r²SCAN shifted to the HSE06 gap run on Cs₂Ru(NO)(C₂O₄)Cl₃ (P1̄, no. 2) finished: absorption threshold for vertical transitions at α = 1 μm⁻¹ = 4.04 eV, calculated absorption edge offset above Eg = 0.72 eV, absorption threshold for vertical transitions at α = 10 μm⁻¹ = 4.13 eV, optical absorption coefficient for vertical transitions at a wavelength of 589 nm = 0.00 per μm, photovoltaic efficiency limit of a 0.5 μm film from direct optical transitions = 0.7 %
r²SCAN shifted to the HSE06 gap run on ZnH₂Se₂O₈ (P2₁/c, no. 14) finished: absorption threshold for vertical transitions at α = 1 μm⁻¹ = 5.80 eV, calculated absorption edge offset above Eg = 0.63 eV, absorption threshold for vertical transitions at α = 10 μm⁻¹ = 6.42 eV, optical absorption coefficient for vertical transitions at a wavelength of 589 nm = 0.00 per μm, photovoltaic efficiency limit of a 0.5 μm film from direct optical transitions = 0.0 %
r²SCAN+rVV10 shifted to the HSE06 gap run on CsPH (P1, no. 1) finished: absorption threshold for vertical transitions at α = 1 μm⁻¹ = 2.92 eV, calculated absorption edge offset above Eg = 0.22 eV, absorption threshold for vertical transitions at α = 10 μm⁻¹ = 3.33 eV, optical absorption coefficient for vertical transitions at a wavelength of 589 nm = 0.00 per μm, photovoltaic efficiency limit of a 0.5 μm film from direct optical transitions = 5.1 %
r²SCAN+rVV10 shifted to the HSE06 gap run on C₁₄H₁₃O₅P (P1̄, no. 2) finished: absorption threshold for vertical transitions at α = 1 μm⁻¹ = 3.74 eV, calculated absorption edge offset above Eg = 0.02 eV, absorption threshold for vertical transitions at α = 10 μm⁻¹ = 4.33 eV, optical absorption coefficient for vertical transitions at a wavelength of 589 nm = 0.00 per μm, photovoltaic efficiency limit of a 0.5 μm film from direct optical transitions = 0.4 %
r²SCAN+rVV10 shifted to the HSE06 gap run on C18H10CuN4O4 (P-1) finished: absorption threshold for vertical transitions at α = 1 μm⁻¹ = 3.61 eV, calculated absorption edge offset above Eg = 0.05 eV, absorption threshold for vertical transitions at α = 10 μm⁻¹ = 4.95 eV, optical absorption coefficient for vertical transitions at a wavelength of 589 nm = 0.00 per μm, photovoltaic efficiency limit of a 0.5 μm film from direct optical transitions = 0.7 %
r²SCAN+U+rVV10 shifted to the HSE06 gap run on Rb₃TiCl₆ (C2/c, no. 15) finished: absorption threshold for vertical transitions at α = 1 μm⁻¹ = 4.68 eV, calculated absorption edge offset above Eg = 1.84 eV, absorption threshold for vertical transitions at α = 10 μm⁻¹ = 4.94 eV, optical absorption coefficient for vertical transitions at a wavelength of 589 nm = 0.00 per μm, photovoltaic efficiency limit of a 0.5 μm film from direct optical transitions = 0.6 %
r²SCAN shifted to the HSE06 gap run on Cs₃La₂YO₆ (C2/m, no. 12) finished: absorption threshold for vertical transitions at α = 1 μm⁻¹ = 4.13 eV, calculated absorption edge offset above Eg = 0.18 eV, absorption threshold for vertical transitions at α = 10 μm⁻¹ = 5.80 eV, optical absorption coefficient for vertical transitions at a wavelength of 589 nm = 0.00 per μm, photovoltaic efficiency limit of a 0.5 μm film from direct optical transitions = 0.0 %
r²SCAN shifted to the HSE06 gap run on Na₂In₂(HPO₄)₄·H₂O (P1̄, no. 2) finished: absorption threshold for vertical transitions at α = 1 μm⁻¹ = 6.80 eV, calculated absorption edge offset above Eg = 0.81 eV, absorption threshold for vertical transitions at α = 10 μm⁻¹ = 7.59 eV, optical absorption coefficient for vertical transitions at a wavelength of 589 nm = 0.00 per μm, photovoltaic efficiency limit of a 0.5 μm film from direct optical transitions = 0.0 %
r²SCAN+U shifted to the HSE06 gap run on DyNi(SO₄)(OH)₃ (Pnma, no. 62) (remark: 4f levels left out) finished: absorption threshold for vertical transitions at α = 1 μm⁻¹ = 5.81 eV, calculated absorption edge offset above Eg = 0.12 eV, absorption threshold for vertical transitions at α = 10 μm⁻¹ = 7.17 eV, optical absorption coefficient for vertical transitions at a wavelength of 589 nm = 0.00 per μm, photovoltaic efficiency limit of a 0.5 μm film from direct optical transitions = 0.0 %
r²SCAN+U+rVV10 shifted to the HSE06 gap run on CsNiRhBr₆ (P312, no. 149) finished: absorption threshold for vertical transitions at α = 1 μm⁻¹ = 3.13 eV, calculated absorption edge offset above Eg = 0.05 eV, absorption threshold for vertical transitions at α = 10 μm⁻¹ = 3.18 eV, optical absorption coefficient for vertical transitions at a wavelength of 589 nm = 0.00 per μm, photovoltaic efficiency limit of a 0.5 μm film from direct optical transitions = 3.2 %
r²SCAN shifted to the HSE06 gap run on Li9Mg3(PO4)4F3 (P63) finished: absorption threshold for vertical transitions at α = 1 μm⁻¹ = 8.58 eV, calculated absorption edge offset above Eg = 0.89 eV, absorption threshold for vertical transitions at α = 10 μm⁻¹ = 9.17 eV, optical absorption coefficient for vertical transitions at a wavelength of 589 nm = 0.00 per μm, photovoltaic efficiency limit of a 0.5 μm film from direct optical transitions = 0.0 %
r²SCAN shifted to the HSE06 gap run on Na₂Pd(NO₃)₄ (P2₁/c, no. 14) finished: absorption threshold for vertical transitions at α = 1 μm⁻¹ = 4.73 eV, calculated absorption edge offset above Eg = 0.80 eV, absorption threshold for vertical transitions at α = 10 μm⁻¹ = 5.29 eV, optical absorption coefficient for vertical transitions at a wavelength of 589 nm = 0.00 per μm, photovoltaic efficiency limit of a 0.5 μm film from direct optical transitions = 0.0 %